Simulation summary

Compound	Space group	System	Method	Remark	Result
C	Fd-3m	Ba on C's site, charge -2, no free-carrier scattering, 1e20 defects/cm³	HSE06 (partly with r2SCAN force constants) + T-matrix and Boltzmann transport	the same calculation in r2SCAN missed its lab check on dopants that give free carriers; from a small supercell, whose images affect the defect strongly	lattice thermal conductivity κL at 300 K for a boundary mean free path of 20 nm 59.6 W/(m·K); lattice thermal conductivity κL at 300 K for a boundary mean free path of 100 nm 152 W/(m·K); lattice thermal conductivity κL at 300 K for a boundary mean free path of 1000 nm 270 W/(m·K)
wurtzite GaN	P63mc	B on Ga's site next to Cd on Ga's site, charge -1, C1 symmetry, local vibrational mode: the 3rd highest of 7	PBEsol at r2SCAN's lattice	may lie within the host's longitudinal optical band	harmonic frequency 740 1/cm
GaN/SiO2 heterostructure formed on the polar surfaces of GaN	-	added O atom (bonded to 3 Ga at 1.92 to 1.95 Å; 1.4 Å into the GaN from the interface at the Ga face (0001) of GaN) at an N vacancy with added O (charge -1; 1.4 Å into the GaN from the interface at the Ga face (0001) of GaN) in a stack	HSE06 ΔSCF	atoms' shifts narrowly missed their lab check; one small model of the interface; includes this model's interface dipole	core-level shift (CLS) of O 1s from its mean binding energy inside the pristine (defect-free) amorphous SiO2 -1.05 eV
surface reaction CH3NC(CH3)NCH_ads → CH3NC(CH3)N_ads + CH_ads on NiAl(100), Al termination	-	-	optB88-vdW//rev-vdW-DF2	not checked against measurements	reaction energy relative to isolated adsorbed species, without coadsorbate interactions -1.40 eV
N-covered W(110) at a coverage of 4.7 N atoms/nm², starting from the clean surface	-	reaction 1/2 N2(g) → N(surface), 0.85 nm² cell	RPBE//r2SCAN+rVV10	r2SCAN+rVV10 missed its lab check	mean energy of reaction for building up this coverage from zero -1.56 eV; ΔEr averaged over the coverage interval starting at 3.5 nm⁻² and ending at this coverage -1.26 eV
indium gallium oxide (amorphous, 2 In per 1 Ga)	-	In atom (bonded to 6 O; 3.82 Å from the defect) at an O vacancy holding two H (charge +2; as one H on metal and a hydroxyl; the missing O was bonded to 2 In and 2 Ga; nearest metals Ga at 1.8 Å, Ga at 1.9 Å, In at 2.7 Å, In at 3.2 Å and Ga at 3.5 Å)	r2SCAN	such values missed their lab check, which had only other elements; a learned potential made the glass; includes a lasting rearrangement of the glass; the sign means little, as η is near 1	quadrupole coupling constant C_Q of ¹¹⁵In -150 MHz; quadrupolar asymmetry parameter ηQ 0.96
ordered Hf0.5Zr0.5O2	Pc	Ta–Y defect pair (Ta_Hf–Y_Zr), an ordered alloy, in its lowest form at each charge	HSE06	the supercell may bias an open shell's anisotropy; not checked against measurements	Fermi level above EV at which the stable charge state changes between 0 and -1, for a hydrostatic volume change of -1.5% 4.840 eV; Fermi level above EV at which the stable charge state changes between 0 and -1, for a hydrostatic volume change of +1.5% 4.761 eV; CTL (0/-1) referenced to the valence band edge, -2% in-plane biaxial strain on (001) 4.842 eV; CTL (0/-1) referenced to the valence band edge, +2% in-plane biaxial strain on (001) 4.789 eV; thermodynamic transition level ε(0/-1) relative to the valence band maximum, uniaxial stress along [100] giving -1% strain 4.762 eV; thermodynamic transition level ε(0/-1) relative to the valence band maximum, uniaxial stress along [100] giving +1% strain 4.827 eV
platinum dialuminide (PtAl2)	Fm-3m	Pt-site Mo (Mo_Pt), rich limits set by the pure elements or spontaneous vacancies, ignoring other compounds	RPBE on r2SCAN geometries	not checked against measurements	heat of solution of bulk molybdenum at the Pt-rich limit 4.25 eV; heat of solution of bulk molybdenum at the Al-rich limit 1.61 eV
the reaction CH2CCHCCH2* → CH2CCHCCH* + H* on Al/Cu-terminated η2-CuAl(001) (axes b < c < a)	-	-	harmonic transition-state theory on r2SCAN+rVV10//rev-vdW-DF2	the same calculation in rev-vdW-DF2 missed its lab check on barriers	log10(k1/s⁻¹), forward step, T = 200 °C -2.2; log10(k1/s⁻¹), forward step, T = 300 °C 0.6; log10(k1/s⁻¹), forward step, T = 400 °C 2.5; log10 kb (s⁻¹ per site, unit coverages) at 300 °C 5.1
CF2 on amorphous Ta2O5 with 4.7 OH/nm²	-	coverage 0.79 per nm², intact	r2SCAN+rVV10	one small patch, and a learned potential made the glass; the surface is metastable, as it has a lower form; at best metastable, as a reacted form is lower in r2SCAN+rVV10; a bond of the surface opens	net atoms-in-molecules (Bader) charge on the adsorbate 0.09 e; adsorption-induced vacuum level shift 0.07 eV
the reaction HCHO* → CH2* + O* on Ir(111) precovered with 1.9 (Cp) per nm²	-	1.61 nm² cell	r2SCAN+rVV10//rev-vdW-DF2	the same calculation in rev-vdW-DF2 missed its lab check on clean surfaces' barriers; the layer has a lower arrangement that the search missed; the clean surface's cell may differ in width	ΔETS relative to the clean surface (gas-phase reference for both) 0.11 eV
intermediate of the gas-phase reaction Hf(CH3O)3Cp + cyclo[NHSiH2NHSiH2] → Hf(NHSiH2NHSiH2OCH3)(CH3O)2Cp	-	singlet, with both the old and the new bonds, off the path; second reactant: a molecular model of a silazane ring of two Si; surface modeled: silicon nitride	ωB97X-D3(BJ)	-	Si–O distance (bond formed in the reaction) 1.74 Å; Si–O Mayer BO (bond made in the reaction) 0.79
cubic yttrium sesquioxide	-	F–Hf defect pair (F_O–Hf_Y), charge -1, spin 1/2, on the Y site with 6 O at a mean 2.28 Å, about C1 symmetry, nucleus: Y with 6 O at 2.24 to 2.38 Å, 3.71 Å from the atom with the most spin	PBEsol on HSE06 geometries	-	spin-up minus spin-down electron count in the atom's Voronoi cell 0.125 electrons
oxygen vacancy with 2 incorporated hydrogen atoms near the interface of amorphous HfO2 on amorphous Al2O3	-	0.1 Å into the amorphous Al2O3 from interface 1	HISS	one site in one model; a lower structure may be missing; includes a wider rearrangement of the stack; not checked against measurements	energy released on binding 2 free H atoms at constant charge +2 4.29 eV
aqueous-phase reaction of H3PO4 with Al(OH)2(PH2)(H2O) to form P(O)(OH)2(OAl(OH)2(H2O)) and PH3	-	undissociated molecules at 1 mol/L in pure water, no explicit solvent	r2SCAN-D4/SMD//B3LYP-D4	checked against only a few measurements	change in Gibbs energy on reaction at 25 °C -131.7 kJ/mol
indium gallium oxide (amorphous, 3 In per 1 Ga)	-	O atom (bonded to 4 In at 2.13 to 2.20 Å), defect-free, quenched sample 7	LAK on r2SCAN geometries	such values missed their lab check; a learned potential made the glass; the sign means little, as η is near 1	C_Q (e²qQ/h) of ¹⁷O 1.12 MHz
phosphorus atom replacing tungsten in a free-standing 2H-WSe2 monolayer	-	-	HSE06	such sites, shapes and spins missed their lab check	dNN(P–Se), q = -1 2.37 Å; q_Bader(P), charge state -1 0.24 e; spin magnetic moment per supercell, charge state -2 1 Bohr magnetons; dNN(P–Se), q = -2 2.43 Å; q_Bader(P), charge state -2 0.26 e
the reaction Al(CH3CH(CH2)CH3)(dmap)* → Al(dmap)* + CH3CH(CH2)CH3* on Al/Cu-terminated θ-CuAl2(101)	-	dmap: 1-dimethylamino-2-propoxide	harmonic transition-state theory on optB88-vdW//rev-vdW-DF2	the same calculation in rev-vdW-DF2 missed its lab check on barriers	log10(k1/s⁻¹), forward step, T = 200 °C 2.6; log10(k1/s⁻¹), forward step, T = 300 °C 4.4; log10(k1/s⁻¹), forward step, T = 400 °C 5.6; log10 kb (s⁻¹ per site, unit coverages) at 300 °C 5.8
TaI/Al3Ta(110) (Al-terminated, Al precoverage 17.2 nm⁻²)	-	1.4 nm² cell	optB88-vdW//rev-vdW-DF2	the same calculation in rev-vdW-DF2 missed its lab check on clean surfaces; the surface itself rearranges; an adsorbed state may be short-lived	formation energy E_f with respect to solid tantalum and gaseous HI and H2 -0.36 eV; adsorption energy relative to that on the clean surface (positive = destabilized) -0.02 eV
4H-SiC	P63mc	P on C's site next to P on Si's site, 4H polytype, charge +1, spin 1/2, on the hexagonal site of C and the quasi-cubic site of Si, about Cs symmetry	HSE06	this charge is never the stable one	summed spin population Σρ(C) 0.26 electrons; summed spin population Σρ(P) 0.35 electrons; summed spin population Σρ(Si) 0.39 electrons
clean Si0.5Ge0.5(001)-(2×1) surface	-	band of the Si-H stretch of SiH bonded to two Ge and Si (one mode per cell) at the reacting site after the step BH3(g) → BH2* + H* (at the two atoms of one dimer (bare Si and bare Si)), 2.5 nm² cell	rev-vdW-DF2	the product may have lower forms	average bond length for the stretching mode 1.513 Å
O vacancy holding one H in amorphous Ga-Sn oxide (Ga:Sn = 1:1)	-	mean over sites	DD-PBE0	a learned potential made the glass; not checked against measurements; some of its traps are shallow in r2SCAN, and may ionise in a larger cell; at some sites another trap is over 1 eV lower	transition level (1+/1-) below Ec -0.13 eV; trap depth below EC of the (+1/-1) level, after any downhill migration hop in each charge state -0.31 eV
amorphous In-Zn oxide (In:Zn = 1:2)	-	Zn atom (bonded to 4 O; 3.97 Å from the defect) at an O vacancy holding one H (charge +1; as H on metal; the missing O was bonded to 2 In and 1 Zn; nearest metals Zn at 1.8 Å, In at 2.0 Å, In at 2.3 Å, In at 3.2 Å and Zn at 3.5 Å)	HSE06 on r2SCAN geometries	such values missed their lab check; a learned potential made the glass	zinc-67 quadrupolar coupling C_Q 32.8 MHz
clean GaAs(111)B(2×2) slab	-	neutral Se atom on As's site, 1.66 nm² cell	RPBE//r2SCAN+rVV10	r2SCAN+rVV10 missed its lab check	ΔE_seg, 5th atomic layer → threefold outermost-layer site (< 0 if favourable) -0.45 eV